First-principles data

Within HSEsol, CsCuSe4 (P212121, No. 19) is found to have a calculated maximum bandgap in the neighbourhood of the Fermi energy of 1.966 eV and a calculated energy gap between occupied and unoccupied states of 1.966 eV. Within DFT-r2SCAN, GaAlAsSb (P-4m2, No. 115) is found to have a calculated maximum bandgap in the neighbourhood of the Fermi energy of 0.833 eV and a calculated energy gap between occupied and unoccupied states of 0.833 eV.